At the r2SCAN+rVV10 level, Na6O4 (space group C2/m) shows a density of 2.40 g/cm³ and a cohesive energy of 3.09 eV/atom.

According to r2SCAN+rVV10, TiLi2S3 (space group Fddd) has a density of 2.71 g/cm³, an energy above competing phases of -38 meV/atom and a cohesive energy of 4.46 eV/atom.

At the r²SCAN level, IrPtBa2N2 (space group P4/mmm) shows a density of 8.83 g/cm³, a cohesive energy of 5.16 eV/atom and a states at Fermi level of 0.294 per eV per atom.

According to r²SCAN, AlMoSi (space group P3_212) has a density of 5.91 g/cm³, an energy above competing phases of 16 meV/atom, a cohesive energy of 5.03 eV/atom and a states at Fermi level of 0.55 per eV per atom.

At the r2SCAN+rVV10 level, thallous triiodide (space group R-3m) shows a density of 5.09 g/cm³, an energy above competing phases of 112 meV/atom and a cohesive energy of 1.95 eV/atom.

At the r²SCAN level, KHfF5 (space group C2/c) shows a density of 4.56 g/cm³, an energy above competing phases of 16 meV/atom and a cohesive energy of 5.50 eV/atom.

At the r2SCAN+rVV10 level, Ba2CsBr4Cl (space group I4/mcm) shows a density of 4.47 g/cm³, an energy above competing phases of 44 meV/atom and a cohesive energy of 4.05 eV/atom.

At the r²SCAN level, TiNb2 (space group C2/m) shows a density of 7.31 g/cm³, an energy above competing phases of 30 meV/atom, a cohesive energy of 5.82 eV/atom and a states at Fermi level of 1.32 per eV per atom.

According to r²SCAN, Th2Na2P3F (space group R3m) has a density of 5.16 g/cm³, an energy above competing phases of 137 meV/atom and a cohesive energy of 4.77 eV/atom.

According to r2SCAN+rVV10, SrLiN (space group P4_2/mmc) has a density of 3.37 g/cm³, an energy above competing phases of -16 meV/atom and a cohesive energy of 3.43 eV/atom.

Measurements on YAlO3 (Pnma) find a density of 5.36 g/cm³ (GdFeO3 type). According to r²SCAN, orthorhombic yttrium monoaluminate has a density of 5.35 g/cm³, an energy above competing phases of -2 meV/atom and a cohesive energy of 6.89 eV/atom.

At the r²SCAN level, rock-salt scandium monoselenide shows a density of 5.06 g/cm³, an energy above competing phases of 33 meV/atom, a cohesive energy of 5.08 eV/atom and a states at Fermi level of 0.60 per eV per atom.

At the r2SCAN+rVV10 level, InTaSe2 (space group P63/mmc) shows a density of 8.04 g/cm³, an energy above competing phases of -11 meV/atom, a cohesive energy of 4.84 eV/atom and a states at Fermi level of 0.39 per eV per atom.

According to r2SCAN+rVV10, Ca2Zn (space group Pnma) has a density of 2.50 g/cm³ and a cohesive energy of 2.19 eV/atom.

According to r²SCAN, MgTiO5PF (space group Pna2_1) (nonmagnetic calculation) has a density of 3.44 g/cm³ and a cohesive energy of 5.76 eV/atom.

According to r²SCAN, LiZr3P4 (space group Pm-3m) has a density of 4.56 g/cm³, an energy above competing phases of 62 meV/atom, a cohesive energy of 5.29 eV/atom and a states at Fermi level of 0.28 per eV per atom.